DFT results

Task: estimate the vdW-DF3-opt2 result for BiIn2Ti5 (space group I4/mmm, No. 139) (remark: doubtful: it includes the strain energy of another functional's geometry).
Answer: formation energy per atom -0.1 eV/atom

Task: estimate the PBE0 result for P substituting for O (next to 2 Ca and 4 Sr) in ordered Sr0.75Ca0.25O (space group Cmmm, No. 65) (1 in 16) (remark: doubtful: the run may have ended in a false, metastable or unconverged electronic or spin state).
Answer: calculated largest E_g near the Fermi energy 2.729 eV and calculated HOMO-LUMO gap 0.000 eV